Simulation summary

Formula, Space group, System, Theory, Result, observed
tetragonal Ni3Fe, #129, -, r2SCAN, density of electronic states g(E) within roughly 0.4 eV on either side of the Fermi level 1.002 states/eV per atom; spin polarization P close to the Fermi level -70.66 %; maximum local spin moment 2.884 Bohr magnetons, "Fe0.25Ni0.75 (Pm-3m): ordered moment = 3.1 μB (single crystal, for Fe, 300 K, atomically ordered, neutron scattering)"
tetragonal La4SbSe3, #139, "Pb replacing Sb (Pb_Sb), 1 of 5 replaced", r2SCAN, density of electronic states g(E) within roughly 0.4 eV on either side of the Fermi level 0.544 states/eV per atom, -
monoclinic CaMgAg2Au3, #5, -, LDA, density of electronic states g(E) within roughly 0.4 eV on either side of the Fermi level 0.321 states/eV per atom, -
La2RhSi3, P6/mmm, "Al substituting for Si, 1 in 12", LDA, density of electronic states g(E) within roughly 0.4 eV on either side of the Fermi level 0.525 states/eV per atom, -